Simulation summary

alpha-cristobalite SiO2 (101) surface carrying 4.9 × 10¹⁴ single silanols/cm², band of the Hf-N stretch of NH bonded to Hf and N (mixed with the motion of the slab's own bonds; one mode per cell) at the reacting site after the step O-HfCl3* + Me2NNH2 → O-HfCl2(NHNMe2)* + HCl (earlier: HfCl4 binds at O-H and loses Cl as HCl), 1.6 nm² cell / rev-vdW-DF2 (remark: such values missed their lab check in r2SCAN+rVV10; the product may have lower forms; less sure, as it couples to atoms that were held) / harmonic vibrational wavenumber ν̃: 639 cm^-1